Simulation summary

| Formula | System | Method | Remark | Result |
|---|---|---|---|---|
| 4H-SiC (P63mc) doped with indium to 3.0×10²¹ cm⁻³ (6.25% of the silicon sites) | neutral dopants periodically arranged on hexagonal sites (4 C neighbors, symmetry 3m), undoped lattice constants from r2SCAN, SOC omitted | LAK on r2SCAN geometries | not checked against measurements; another form is close in energy, and other methods may prefer it; its carriers are neither clearly free nor bound | shift on doping of the fourth-lowest level into which the conduction band edge splits (minority spin) 0.548 eV; spectral weight of the fourth-lowest level into which the conduction band edge splits (minority spin) 9 % |
| 2H-WS2 (space group P63/mmc) with Br replacing 1.56% of the S atoms (5.7×10²⁰ cm⁻³) | bulk layered compound, periodic impurities in the neutral charge state, lattice vectors from r2SCAN+rVV10 before doping, SOC off | TASK on r2SCAN+rVV10 geometries | not checked against measurements; its carriers are neither clearly free nor bound; the conduction band edge is ill-defined | shift on doping of the fourth-lowest level into which the conduction band edge splits (majority spin) 0.035 eV; spectral weight of the fourth-lowest level into which the conduction band edge splits (majority spin) 11 %; shift on doping of the fifth-lowest level into which the conduction band edge splits (majority spin) 0.132 eV; spectral weight of the fifth-lowest level into which the conduction band edge splits (majority spin) 11 % |
| 4H-SiC (P63mc) doped with gallium to 3.0×10²¹ cm⁻³ (6.25% of the carbon sites) | neutral dopants periodically arranged on hexagonal sites (4 Si neighbors, symmetry 3m), undoped lattice constants from r2SCAN, SOC omitted | r2SCAN meta-GGA | not checked against measurements; another form is close in energy, and other methods may prefer it; the conduction band edge is ill-defined | shift on doping of the fourth-lowest level into which the conduction band edge splits (minority spin) 0.280 eV; spectral weight of the fourth-lowest level into which the conduction band edge splits (minority spin) 53 % |
| 4H-SiC (P63mc) doped with bismuth to 3.0×10²¹ cm⁻³ (6.25% of the carbon sites) | neutral dopants periodically arranged on hexagonal sites (4 Si neighbors, symmetry 3m), undoped lattice constants from r2SCAN, SOC omitted | LAK on r2SCAN geometries | not checked against measurements; another form is close in energy, and other methods may prefer it; the conduction band edge is ill-defined | shift on doping of the fourth-lowest level into which the conduction band edge splits (minority spin) 0.398 eV; spectral weight of the fourth-lowest level into which the conduction band edge splits (minority spin) 33 % |
| 2H-WS2 (space group P63/mmc) with Cl replacing 1.56% of the S atoms (5.7×10²⁰ cm⁻³) | bulk layered compound, periodic impurities in the neutral charge state, lattice vectors from r2SCAN+rVV10 before doping, SOC off | TASK on r2SCAN+rVV10 geometries | not checked against measurements; its carriers are neither clearly free nor bound; the conduction band edge is ill-defined | shift on doping of the fourth-lowest level into which the conduction band edge splits (majority spin) 0.130 eV; spectral weight of the fourth-lowest level into which the conduction band edge splits (majority spin) 10 % |
| 4H-SiC (P63mc) doped with tellurium to 3.0×10²¹ cm⁻³ (6.25% of the silicon sites) | neutral dopant in a periodic supercell, quasi-cubic site with 4 C neighbors, undoped r2SCAN lattice parameters, Cs site symmetry, without SOC | HSE06 on r2SCAN geometries | not checked against measurements; its carriers are neither clearly free nor bound; the conduction band edge is ill-defined | shift on doping of the fourth-lowest level into which the conduction band edge splits (majority spin) 0.040 eV; spectral weight of the fourth-lowest level into which the conduction band edge splits (majority spin) 20 % |
| 4H-SiC (P63mc) with In on 6.25% of the C sites (3.0×10²¹ cm⁻³) | periodic array of neutral dopants, site beside 4 Si (hexagonal), at the undoped r2SCAN lattice, site symmetry 3m, no spin-orbit coupling | HSE06 on r2SCAN geometries | not checked against measurements; another form is close in energy, and other methods may prefer it; the conduction band edge is ill-defined | shift on doping of the fourth-lowest level into which the conduction band edge splits (majority spin) 0.360 eV; spectral weight of the fourth-lowest level into which the conduction band edge splits (majority spin) 16 % |
| 4H-SiC (P63mc) doped with tin to 3.0×10²¹ cm⁻³ (6.25% of the silicon sites) | neutral dopants periodically arranged on hexagonal sites (4 C neighbors, symmetry 3m), undoped lattice constants from r2SCAN, SOC omitted | HSE06 on r2SCAN geometries | not checked against measurements; another form is close in energy, and other methods may prefer it | shift on doping of the fourth-lowest level into which the conduction band edge splits 0.332 eV; spectral weight of the fourth-lowest level into which the conduction band edge splits 9 % |
| 4H-SiC (P63mc) doped with tellurium to 1.0×10²¹ cm⁻³ (2.08% of the carbon sites) | periodic array of neutral dopants, site beside 4 Si (hexagonal), at the undoped r2SCAN lattice, site symmetry m, no spin-orbit coupling | LAK on r2SCAN geometries | not checked against measurements; another form is close in energy, and other methods may prefer it; the conduction band edge is ill-defined | shift on doping of the fourth-lowest level into which the conduction band edge splits 0.129 eV; spectral weight of the fourth-lowest level into which the conduction band edge splits 13 % |